Simulation summary

- interstitial B at the metastable form of the coincidence interface of C54 TiSi2(001) with N-terminated wurtzite AlN(000-1), energetically preferred site, 0.79 nm² of interface per solute atom, supercell of 4:9 surface unit cells, rotated 0.1°, strain on AlN 2.5% and 1.9%, cell setting with a shortest and c longest: r2SCAN (remark: an idealized interface, with no sites tried inside the AlN; the clean interface may be only metastable) smallest B-Si spacing around the B solute 2.04 Å, smallest B-Ti spacing around the B solute 2.27 Å, Bader charge of solute B -2.12 e, Voronoi volume of the B solute 11.2 Å^3